Calculated properties

When tetragonal LaBiO2I2 (P4mm) is calculated with r2SCAN, static, by perturbation theory, the max. static d_eff (all polarizations parallel) is 17.95 pm/V and the static Kurtz–Perry effective NLO coefficient dKP is 15.90 pm/V.
When tetragonal Pb2IClF2 (P4mm) is calculated with r2SCAN, static, by perturbation theory, the max. static d_eff (all polarizations parallel) is 19.53 pm/V and the static Kurtz–Perry effective NLO coefficient dKP is 10.17 pm/V.
When rhombohedral rubidium calcium chloride (RbCaCl3) (R-3c) is calculated with the static χ⁽²⁾, static, by perturbation theory, the max. static d_eff (all polarizations parallel) is 0.00 pm/V and the static Kurtz–Perry effective NLO coefficient dKP is 0.00 pm/V.
When tetragonal CdZnSi2P4 (I-4) is calculated with r2SCAN, static, by perturbation theory, the max. static d_eff (all polarizations parallel) is 76.87 pm/V and the static Kurtz–Perry effective NLO coefficient dKP is 56.26 pm/V.
When rhombohedral CdGa4As4S (R3m) is calculated with r2SCAN, static, by perturbation theory, the max. static d_eff (all polarizations parallel) is 103.56 pm/V and the static Kurtz–Perry effective NLO coefficient dKP is 73.63 pm/V.
When monoclinic Bi(HSeO3)(SeO3) (Cc) is calculated with r2SCAN, static, by perturbation theory, the max. static d_eff (all polarizations parallel) is 3.40 pm/V and the static Kurtz–Perry effective NLO coefficient dKP is 1.65 pm/V.
We ran r2SCAN, static, by perturbation theory on LiSi2N3 (Cmc21) and found that its max. static d_eff (all polarizations parallel) is 1.54 pm/V and its static Kurtz–Perry effective NLO coefficient dKP is 0.977 pm/V.
When wurtzite aluminum nitride is calculated with r2SCAN, static, by perturbation theory, the max. static d_eff (all polarizations parallel) is 3.66 pm/V and the static Kurtz–Perry effective NLO coefficient dKP is 1.565 pm/V.
We ran r2SCAN, static, by perturbation theory on tetragonal Ag2WSe4 (I-42m) and found that its max. static d_eff (all polarizations parallel) is 50.24 pm/V and its static Kurtz–Perry effective NLO coefficient dKP is 36.77 pm/V.
We ran r2SCAN, static, by perturbation theory on tetragonal magnesium germanium nitride (MgGeN2) (I-42d) and found that its max. static d_eff (all polarizations parallel) is 4.37 pm/V and its static Kurtz–Perry effective NLO coefficient dKP is 3.198 pm/V.
When stannite CuZn2InS4 is calculated with r2SCAN, static, by perturbation theory, the max. static d_eff (all polarizations parallel) is 5.93 pm/V and the static Kurtz–Perry effective NLO coefficient dKP is 4.34 pm/V.
When monoclinic P4Se5 (P21) is calculated with r2SCAN, static, by perturbation theory, the max. static d_eff (all polarizations parallel) is 38.70 pm/V and the static Kurtz–Perry effective NLO coefficient dKP is 28.87 pm/V.
When monoclinic Li2SiS3 (Cc) is calculated with r2SCAN, static, by perturbation theory, the max. static d_eff (all polarizations parallel) is 7.07 pm/V and the static Kurtz–Perry effective NLO coefficient dKP is 4.70 pm/V.